Computed values

| Formula | Symmetry | Method | E_form [eV atom⁻¹] |
|---|---|---|---|
| Bi2Sb2SeS3Te2 | Pm | LDA | -0.2 |
| ScTaO4 | Cmc21 | r2SCAN | -3.4 |